First-principles data

amorphous InGaZnO4 of low density (5.24 g/cm³), O atom (of a hydroxyl; neighbours Ga at 2.09 Å (which has 5 O), Ga at 2.10 Å (5 O), Zn at 2.15 Å (4 O); H at 0.968 Å; 0.97 Å from the defect) at interstitial H (charge +1; as a hydroxyl; nearest metals Ga at 2.4 Å, Ga at 2.5 Å, Ga at 2.5 Å, Ga at 2.6 Å and Zn at 2.8 Å), 1 eV broadening, energy scale calibrated to ZnO's measured peak
functional: r2SCAN with a full core hole
remark: not checked against measurements; a learned potential made the glass
peak absorption cross section at the oxygen K edge (1st peak out of 3): 1.62 Mb
O K-edge absorption cross section at the 2nd of 3 peaks: 0.70 Mb
O K-edge XANES peak cross-section (peak 3 of 3): 0.76 Mb